Simulation summary

Task: estimate the PBEsol+SOC result for RhRuBa2Ge2 [P-4m2, #115] (remark: doubtful: it includes the strain energy of another functional's geometry).
Answer: formation energy -0.59 eV/atom

Task: estimate the vdW-DF2 result for LiMgH3 [R3c].
Answer: formation energy -0.44 eV/atom

Task: estimate the LDA result for BaTiAs2O8 [C2/m] (remark: doubtful: it includes the strain energy of another functional's geometry).
Answer: formation energy -2.35 eV/atom

Task: estimate the r2SCAN result for GaPt2Zr [P63/mmc, #194].
Answer: formation energy -1.10 eV/atom

Q: What does HSE06 give for InTlSeBr6 [I-4, #82]?
A: The formation energy is -0.49 eV/atom.

Q: What does r2SCAN give for PdIrV [P63/mmc, #194]?
A: The formation energy is -0.20 eV/atom.

Q: What does RPA@r2SCAN give for ScCsSe2 [R3m, #160]?
A: The formation energy is -1.82 eV/atom.

Q: What does vdW-DF3-opt2 give for AlGaNAs [Pmn21, #31] (remark: doubtful: it includes the strain energy of another functional's geometry)?
A: The formation energy is -0.36 eV/atom.